Crystal  Space group  Case  Theory  Remark  Result
L12 TaCo3  Pm-3m  Cr substituting for Co, 1 in 24  DFT (PBEsol)  -  ΔE_sub 1.00 eV
WMoSSe3  Pm  -  HSE06+D3  -  volume per atom 19.7 Å³ per atom
Mg3Pd4In2  P-3m1  neutral Mg on the In site, 36-atom supercell  r2SCAN meta-GGA  -  DOS within ~0.4 eV of E_F 0.354 states/eV per atom
TaNbS4  P2/m  -  r²SCAN+D3(BJ)  -  calculated density 5.619 g/cc; avg. NN distance r_NN 2.463 Å; mean bond length at the Ta site for 6-fold coordination 2.461 Å; mean bond length at the Nb site for 6-fold coordination 2.476 Å
BeMg2SeS2  Cm  -  r²SCAN+D4  doubtful  average electron effective mass 0.42 mₑ
nickel stannate  R3c  Fe on the Ni site, 1 out of 8  DFT (PBEsol)  doubtful: the moment doesn't fit the electron count, so bands are partly filled on this k-mesh  total magnetization of the cell 2.518 μ_B; maximum local spin moment 3.388 μ_B
Sc4ZrCu5  P4/mmm  (110) surface, 9.0 Å film  r2SCAN meta-GGA  -  WF 3.62 eV
Ta5Ru(010) slab  Cmmm  film thickness 6.8 Å  PBEsol+DMFT  -  computed band gap 0.00 eV